First-principles data

crystal & space group & case & method & remark & result \\
\hline
hexagonal NbKS$_2$ & P6$_3$/mmc, no. 194 & self-trapped hole polaron & r²SCAN & no self-trapped carrier was found & self-trapping energy E$_{ST}$ 0.00 eV \\
YPtSb & F-43m & self-trapped hole & r²SCAN & no self-trapped carrier was found & self-trapping energy E$_{ST}$ 0.00 eV \\
chalcostibite copper antimony disulphide & - & self-trapped electron polaron & r2SCAN+rVV10 & no self-trapped carrier was found & self-trapping energy E$_{ST}$ 0.00 eV \\
monoclinic HgCu$_2$SiTe$_2$S$_2$ & C2, no. 5 & self-trapped hole polaron & r²SCAN & no self-trapped carrier was found & self-trapping energy E$_{ST}$ 0.00 eV \\
Rh2O3(II)-type indium sesquioxide & - & self-trapped hole polaron & r²SCAN & - & self-trapping energy E$_{ST}$ 0.41 eV; energy level above the valence band maximum 1.40 eV; strain energy of the distorted lattice 0.99 eV \\
beta-caesium sulphate & - & self-trapped hole polaron & r²SCAN & - & self-trapping energy E$_{ST}$ 0.98 eV; energy level above the valence band maximum 2.32 eV; strain energy of the distorted lattice 1.34 eV \\
monoclinic WBa$_2$O$_3$F$_4$ & Cc, no. 9 & self-trapped hole polaron & r²SCAN & - & self-trapping energy E$_{ST}$ 1.47 eV; energy level above the valence band maximum 3.77 eV; strain energy of the distorted lattice 2.30 eV \\
MgTeO4 & P2/c & self-trapped hole & r²SCAN & - & self-trapping energy E$_{ST}$ 0.70 eV; energy level above the valence band maximum 1.85 eV; strain energy of the distorted lattice 1.15 eV; hopping activation energy E$_a$ 0.11 eV \\